Computed values

hybrid DFT (HSE06) gives Ni₂YbF₈ (No. 5) a largest absolute integrated magnetization in any Ni atomic sphere of 1.74 μB and a largest absolute integrated magnetization in any Yb atomic sphere of 0.98 μB. DFT (r2SCAN) predicts that AlZnRhHf (No. 216) has an average volume per atom of 15.6 A^3/atom. r2SCAN+rVV10 predicts that NH4CN7 (P21) has an E_form of 0.13 eV atom⁻¹. DFT (r2SCAN) gives Zn₄Cu₃Ru (No. 123) a Ru 4d PDOS per atom integrated over occupied states of 8.0, a DOS-weighted average of E − EF over occupied Ru 4d states of -2.18 eV, a Cu 3d PDOS per atom integrated over occupied states of 9.8, a DOS-weighted average of E − EF over occupied Cu 3d states of -3.53 eV, a Zn 3d PDOS per atom integrated over occupied states of 10 and a DOS-weighted average of E − EF over occupied Zn 3d states of -7.73 eV.